NbZrC (P2/m) was studied in DFT (LDA), where its density of states N(E) averaged over approximately EF ± 0.2 eV equals 0.647 states/eV per atom.
CoRu3 (R-3m) was studied in DFT-PBE (remark: doubtful), where its density of states N(E) averaged over approximately EF ± 0.2 eV equals 1.382 states/eV per atom and its Fermi velocity averaged over the Fermi surface equals 4.135 10⁵ m/s.